Formula	Symmetry	System	Method	Remark	Result
Sc5SnBi4	I4/m	(110) surface, 6.6 Å film	PET-MAD-S 1.6 (machine-learned potential)	-	surface formation energy 0.84 J/m²
Ta2Al	I41/amd	(001) surface, 19.4 Å film	r²SCAN	-	surface formation energy 2.25 J/m²
Hg3PbSn2Ca3O6Cl6	Cm	-	PBEsol	-	K0 47 GPa
Bi4Sc5Se	I4/mmm	-	PBEsol	-	formation energy from the elements -0.90 eV/atom
ScGe	C2/c	Al substituting for Ge, 1 in 14	HSE06	doubtful: it includes the strain energy of another functional's geometry	energy of substitution 0.65 eV
SnPtBaGe2	I4mm	-	HSE06	-	DOS near EF (about ±0.4 eV) 0.306 states/eV per atom
Mg4CsAs3	P4/mmm	neutral As monovacancy (8-fold site), supercell size: 32 atoms	r²SCAN	doubtful	total spin magnetic moment of the cell 0.998 μB
Cs2KMoBr4Cl2	I4/mmm	-	r²SCAN	-	atomic volume 35.4 Å3/atom
Bi2In3SbTe9	Cm	sheet, 1 layer	HSE06+D3	-	theoretical lowest direct bandgap 1.083 eV
Sn2Ru2Mg	P4/mbm	-	PBEsol	-	minimum optical phonon frequency ω_min at the Γ point (imaginary modes negative) 57.56 cm^-1
PtZrSi	P6_3mc	neutral Si monovacancy, 36-atom host supercell, chemical potentials taken from the elemental phases	TM	doubtful: it includes the strain energy of another functional's geometry	E_f 3.42 eV
Cs2SbSnH	P-1	neutral Cu interstitial, 30-atom cell, from the pure elements	HSE06	doubtful: it includes the strain energy of another functional's geometry	E_f 1.30 eV
Co3NiCu2	P-6m2	(11-20) surface, 7.4 Å film	PBEsol	-	work function φ 4.50 eV
ordered Sn0.0625Ge0.6875Si0.25	P1	neutral Si monovacancy (site 2 of 4), supercell size: 32 atoms	r²SCAN	-	DOS near EF (about ±0.4 eV) 0.151 states/eV per atom
NiRhV6	Pm-3	-	RPA@r²SCAN	-	formation energy from the elements -0.24 eV/atom
Li3SmBi2	P-3m1	-	r²SCAN	-	DOS near EF (about ±0.2 eV) 0.886 states/eV per atom; spin polarization ratio near the Fermi energy 79.50 %; largest atomic spin magnetic moment 5.241 μB
BeCdZn2S2Te2	Pm	-	HSE06	-	average distance from Zn to its 4 nearest neighbors 2.513 Å
Cu4Pt5	P1	neutral Pt monovacancy (site 5 of 5), supercell size: 36 atoms	r²SCAN	-	DOS near EF (about ±0.4 eV) 0.790 states/eV per atom
HfSrO3	Cmcm	In-for-Sr substitution (4-fold site), substitution level 1/8	r²SCAN+D3(BJ)	-	total spin magnetic moment of the cell 1 μB; largest atomic spin magnetic moment 0.264 μB
PbMgKCs	Pm	Ga-for-Pb substitution, substitution level 1/12	vdW-DF-C09	doubtful: it includes the strain energy of another functional's geometry	energy of substitution 0.91 eV
YBr3	R-3	atomically thin sheet, number of layers: 1	HISS	-	theoretical lowest direct bandgap 5.919 eV
Cu3PtCo	Cm	-	HSE06	-	theoretical E_gap 0.00 eV
wurtzite AlP(11-20)	-	7.7-Å-thick slab	PET-OMAD-S+D3(BJ) (machine-learned potential)	-	surface formation energy 1.21 J/m²
AlIn2Sc3N6	Pmm2	neutral antisite Al on the In sublattice (site 2 of 2), 48-atom host supercell, chemical potentials taken from the elemental phases	vdW-DF-C09	doubtful: it includes the strain energy of another functional's geometry	E_f -2.40 eV
Ni3SrSi2	P6_3/mmc	neutral Ni monovacancy (7-fold site), 36-atom host supercell, chemical potentials taken from the elemental phases	r²SCAN+rVV10	-	E_f 1.41 eV
IrRb4O4(100)	I4/m	4.1-Å-thick slab	r²SCAN	not the ground state	largest atomic spin magnetic moment 1.331 μB
Ga2MgSe2Te2	C2	-	mTASK	-	directional harmonic mean hole mass ⟨1/mh*⟩⁻¹ 0.413 m0
GaIn3Se3S	Pmc2_1	atomically thin sheet, number of layers: 1	rVV10	-	energy of cleavage 0.31 J/m²
HgRbF2Br	P2_1/m	-	r²SCAN+D3(BJ)-ATM	-	formation energy from the elements -1.88 eV/atom
CdMgSSe(11-20)	P3m1	4.2-Å-thick slab	HSE12	-	E_vac − E_VBM 7.15 eV
PdFeYSi2(100)	I-4m2	9.9-Å-thick slab	PBEsol	-	DOS near EF (about ±0.2 eV) 0.789 states/eV per atom; spin polarization ratio near the Fermi energy -7.02 %; largest atomic spin magnetic moment 1.674 μB
Sn3Mg4Ca	P4/mmm	Cd-for-Mg substitution, 12.5% Cd substitution	r²SCAN	-	a-axis lattice constant 4.728 Å; lattice constant c 9.509 Å; doped-site bond distance d_avg, averaged over the 4 nearest neighbours 2.942 Å; relative change in volume per atom 0.081 %